DFT results

1. O vacancy with 2 neighboring O replaced by 2 N, near the a-HfO2/a-In2O3 interface, at a depth of 2.4 Å in amorphous In2O3 from interface 1: DFT (r2SCAN) (remark: one site in one model; shallow levels aren't counted; a nearby site is lower; a lower state of another sort isn't counted; includes a wider rearrangement of the stack) lowest-formation-energy charge state with the Fermi level at the valence band edge of amorphous In2O3 4 e, stable charge state with the Fermi level at the conduction band minimum of a-In2O3 0.00 e